[LAK] AsMgPt5 (space group P4/mmm), r2SCAN structure: ρ₀λ product along a (constant mean free path approximation) = 16.0 ×10⁻¹⁶ Ω m², ρλ along the c axis at constant λ = 18.0 ×10⁻¹⁶ Ω m², resistivity × mean free path (constant MFP, based on direction-averaged conductivity) = 16.6 ×10⁻¹⁶ Ω m²
[LAK] Ag2GeLi (space group Fm-3m), r2SCAN structure: ρ₀λ product (constant mean free path approximation) = 11.6 ×10⁻¹⁶ Ω m²
[r²SCAN] Bi3In5 (space group I4/mcm), r2SCAN structure (remark: without dispersion, so weakly bound layers or chains may lie too far apart): ρ₀λ product along a (constant mean free path approximation) = 17.3 ×10⁻¹⁶ Ω m², ρλ along the c axis at constant λ = 23.3 ×10⁻¹⁶ Ω m², resistivity × mean free path (constant MFP, based on direction-averaged conductivity) = 18.9 ×10⁻¹⁶ Ω m²
[LAK] AuSi3Sr (space group I4mm), r2SCAN structure: ρ₀λ product along a (constant mean free path approximation) = 13.9 ×10⁻¹⁶ Ω m², ρλ along the c axis at constant λ = 54.6 ×10⁻¹⁶ Ω m², resistivity × mean free path (constant MFP, based on direction-averaged conductivity) = 18.4 ×10⁻¹⁶ Ω m²
[HSE] LuNi4P2 (space group P4_2/mnm), r2SCAN structure: ρ₀λ product along a (constant mean free path approximation) = 14.5 ×10⁻¹⁶ Ω m², ρλ along the c axis at constant λ = 17.2 ×10⁻¹⁶ Ω m², resistivity × mean free path (constant MFP, based on direction-averaged conductivity) = 15.3 ×10⁻¹⁶ Ω m²
[r2SCAN + spin-orbit coupling] tetragonal LaC2 (space group I4/mmm), r2SCAN structure: ρ₀λ product along a (constant mean free path approximation) = 15.0 ×10⁻¹⁶ Ω m², ρλ along the c axis at constant λ = 9.69 ×10⁻¹⁶ Ω m², resistivity × mean free path (constant MFP, based on direction-averaged conductivity) = 12.7 ×10⁻¹⁶ Ω m²
[HSE] Nb3Al2C (space group P4132), r2SCAN structure: ρ₀λ product (constant mean free path approximation) = 35.8 ×10⁻¹⁶ Ω m²
[LAK] Pd2Ta (space group Immm) (remark: not checked against measurements): ρ₀λ product along a (constant mean free path approximation) = 7.30 ×10⁻¹⁶ Ω m², ρ₀λ product along b (constant mean free path approximation) = 8.23 ×10⁻¹⁶ Ω m², ρλ along the c axis at constant λ = 19.1 ×10⁻¹⁶ Ω m², directionally averaged resistivity–mean free path product, constant-λ approximation = 9.65 ×10⁻¹⁶ Ω m²
[HSE] S2Ta3 (space group Aem2), r2SCAN structure, axes c < a < b (remark: its Fermi surface is small, so slight doping could change this greatly; it may really have a gap in this method): ρ₀λ product along a (constant mean free path approximation) = 472 ×10⁻¹⁶ Ω m², ρ₀λ product along b (constant mean free path approximation) = 2560 ×10⁻¹⁶ Ω m², ρλ along the c axis at constant λ = 374 ×10⁻¹⁶ Ω m², resistivity × mean free path (constant MFP, based on direction-averaged conductivity) = 578 ×10⁻¹⁶ Ω m²
[r²SCAN] Cu4Si4Zr3 (space group Immm), r2SCAN structure, axes a < b < c: ρ₀λ product along a (constant mean free path approximation) = 22.9 ×10⁻¹⁶ Ω m², ρ₀λ product along b (constant mean free path approximation) = 14.0 ×10⁻¹⁶ Ω m², ρλ along the c axis at constant λ = 19.9 ×10⁻¹⁶ Ω m², resistivity × mean free path (constant MFP, based on direction-averaged conductivity) = 18.2 ×10⁻¹⁶ Ω m²
[LAK] AuGa2 (space group Fm-3m), r2SCAN structure: ρ₀λ product (constant mean free path approximation) = 10.9 ×10⁻¹⁶ Ω m²
[TASK] TiB (space group Pnma) (remark: not checked against measurements): ρ₀λ product along a (constant mean free path approximation) = 18.4 ×10⁻¹⁶ Ω m², ρ₀λ product along b (constant mean free path approximation) = 6.03 ×10⁻¹⁶ Ω m², ρλ along the c axis at constant λ = 15.5 ×10⁻¹⁶ Ω m², directionally averaged resistivity–mean free path product, constant-λ approximation = 10.5 ×10⁻¹⁶ Ω m²